## InGaZnO$_{4}$ (amorphous, low density, 4.75 g/cm³), In atom (bonded to 5 O; 3.66 Å from the defect) at an O vacancy holding one H (charge -1; as H on metal; the missing O was bonded to 2 In and 1 Zn; nearest metals Zn at 1.8 Å, In at 2.3 Å, In at 2.3 Å, Ga at 3.2 Å and Ga at 3.7 Å)
HSE06 on r²SCAN geometries results
remark: such values missed their lab check, which had only other elements; a learned potential made the glass; metals trap two of the electrons, and in HSE06 such forms are almost never as stable as charge +1
nuclear quadrupole interaction constant C_Q(¹¹⁵In): -170 MHz